* ordered Cd0.6Hg0.4Se (I-4m2, tetragonal), +1% uniaxial strain along [100]: Stillinger-Weber (force field) E_strained − E_unstrained 0.597 meV/atom, uniaxial stress (tension positive) 0.685 GPa
* Cd2HgSe3 (Cc, monoclinic), +0.75% biaxial strain in the (001) plane: r2SCAN E_strained − E_unstrained 0.856 meV/atom, mean in-plane stress (negative in compression) 0.623 GPa
* In4NPAs2 (P3m1, trigonal), +1.5% biaxial strain in the (10-10) plane: GFN1-xTB (tight binding) E_strained − E_unstrained 3.095 meV/atom, mean in-plane stress (negative in compression) 1.274 GPa
* SnSi2 (Imma, orthorhombic), -1.5% biaxial strain in the (001) plane: MACE-MPA-0 (machine-learned potential) E_strained − E_unstrained 2.807 meV/atom, mean in-plane stress (negative in compression) -1.222 GPa
* KLaS2 (R-3m, rhombohedral), -1.5% uniaxial strain along [1-100]: SOGGA E_strained − E_unstrained 1.378 meV/atom, uniaxial stress (tension positive) -1.008 GPa
* LaHS2 (P2_1/m, monoclinic), -3% uniaxial strain along [100], other dimensions held: PET-MAD-S 1.6 (machine-learned potential) E_strained − E_unstrained 5.107 meV/atom, uniaxial stress (tension positive) -2.504 GPa
* PNO (Cc), +3% biaxial strain in the (001) plane, other dimensions held: vdW-DF-C09 E_strained − E_unstrained 6.821 meV/atom, mean in-plane stress (negative in compression) 3.027 GPa
* Zn3S2Se (I-4m2, tetragonal), -1.5% biaxial strain in the (100) plane: BLYP+D3(BJ) E_strained − E_unstrained 3.917 meV/atom, mean in-plane stress (negative in compression) -1.850 GPa